1. orthorhombic ordered LaZnAl2Si0.5Ge0.5 (space group Amm2): HISS calculated energy band gap 0.00 eV
2. MgZn5S3Se3 (space group P3m1), +1.2% biaxial strain in the (0001) plane: DD-RSH-CAM calculated energy band gap 3.40 eV
3. tetragonal PbSn2Si (space group I-42d): SG4 calculated energy band gap 0.00 eV
4. trigonal SnLi2F6 (space group P-31m): DD-RSH-CAM calculated energy band gap 12.39 eV
5. rhombohedral CuAuBa2 (space group R3m), uniaxially strained by -1.2% along [1-100]: HSE06 calculated energy band gap 0.00 eV
6. orthorhombic GaMgAsO (space group Pca2_1): HSE06 calculated energy band gap 1.78 eV
7. orthorhombic CdBeSeTe (space group Pmm2), uniaxially strained by +0.5% along [001]: PBEsol0 calculated energy band gap 2.39 eV
8. orthorhombic VZr2C3 (space group Immm): HISS calculated energy band gap 0.00 eV